First-principles data

* cubic Mg$_{2}$Sc$_{6}$BO (space group Fm$\bar{3}$m, cubic): DFT-PBEsol volume 19 Å³/atom
* NaCl-type thallous iodide: DFT-HSE06 calculated smallest direct gap 2.827 eV [measured: TlI (Cmcm): band gap 2.8 eV]
* monoclinic Sc$_{4}$TiVNi$_{6}$ (space group C2/m, monoclinic), at 15 GPa: vdW-DF-C09 volume 13 Å³/atom
* hexagonal NbRu$_{3}$Co$_{2}$ (space group P$\bar{6}$m2, hexagonal): DFT-r2SCAN calculated band gap 0.0 eV
* cubic MgHfAgZn (space group F$\bar{4}$3m, cubic): DFT-r2SCAN density 8.728 g/cm³, mean distance to the nearest neighbour 2.853 Å, lattice constant a 6.590 Å, mean distance from the Ag site to its 8 nearest neighbours 2.853 Å
* rhombohedral BaAuNiGa (space group R3m, rhombohedral): MACE-MPA-0 (machine-learned potential) elastic constant C44 6.89 GPa, Poisson's ratio (Hill average) 0.408, longitudinal speed of sound in a polycrystal 2.884 km/s, transverse speed of sound in a polycrystal 1.136 km/s, elastic Debye temperature 131.7 K
* tetragonal CsIn$_{4}$Br$_{5}$ (space group I4/m, tetragonal): DFT-PBEsol (remark: without LO-TO splitting) highest zone-center phonon 128 cm-1
* InGa2BN4 (space group R3m): DFT-r2SCAN lowest optical phonon at the zone centre (negative if imaginary) 41.66 cm⁻¹
* hexagonal YAgAl (space group P$\bar{6}$m2, hexagonal): DFT-PBEsol elastic constant C33 100.5 GPa, elastic constant C44 43.19 GPa, Drude plasma energy (mean over directions) 3.755 eV, Drude plasma energy (in the basal plane) 3.701 eV, Drude plasma energy (along c) 3.861 eV, resistivity times mean free path, ρλ (mean over directions) 18.93 10⁻¹⁶ Ω m²
* rhombohedral SrSnF$_{6}$ (space group R$\bar{3}$, rhombohedral): DFT-PBEsol lowest optical phonon at the zone centre (negative if imaginary) 32.32 cm⁻¹, mean electronic relative permittivity 1.899, long-wavelength refractive index (mean over directions) 1.378, birefringence (extraordinary less ordinary index) 0.001
* monoclinic GaIn$_{3}$As$_{2}$PSb (space group Pm, monoclinic): PET-OMat-S (machine-learned potential) transverse speed of sound in a polycrystal 2.188 km/s, elastic Debye temperature 236.0 K
* rhombohedral Ag$_{6}$N$_{2}$O$_{6}$SeS (space group R3, rhombohedral): DFT-HSE06 calculated band gap 2.4 eV
* tetragonal BaMgPt$_{2}$Al (space group I$\bar{4}$m2, tetragonal): DFT-r2SCAN resistivity from phonons at 300 K (in the basal plane) 15.30 μΩ cm, resistivity from phonons at 300 K (along c) 19.26 μΩ cm, electron-phonon coupling constant λ 0.324, electrons' mean free path at 300 K 9.722 nm
* rhombohedral AgRhS$_{2}$ (space group R$\bar{3}$m, rhombohedral): evGW@r2SCAN calculated smallest direct gap 1.701 eV
* CdHg5S2Te4 (space group P3m1): N12 shear modulus (Hill average) 14.38 GPa, Young's modulus (Hill average) 38.57 GPa, elastic constant C11 63.21 GPa, elastic constant C12 30.12 GPa, elastic constant C13 26.47 GPa, elastic constant C33 72.06 GPa
* Mg2Hg3Se3Te2 (space group R3m), -3% biaxial strain in the (0001) plane: PET-OMAD-S+D3(BJ) (machine-learned potential) (remark: without LO-TO splitting) highest zone-center phonon 325 cm-1